Computed values

1. tetragonal LiAgIn2S4 [I-4, no. 82]: AM05 V/N 23.8 Å3/atom
2. tetragonal MgY2Cd [P4mm, no. 99]: GGA-PBEsol DOS within ~0.2 eV of E_F 1.066 states/eV per atom, ⟨v_F⟩ 3.485 10⁵ m/s, G_Hill 26.05 GPa, polycrystalline Young's modulus (Hill) 65.66 GPa, stiffness matrix element C11 64.51 GPa, stiffness matrix element C12 30.93 GPa